First-principles data

B2 ErZn in Pm-3m | BEEF-vdW | total magnetic moment per atom 1.2 μB/atom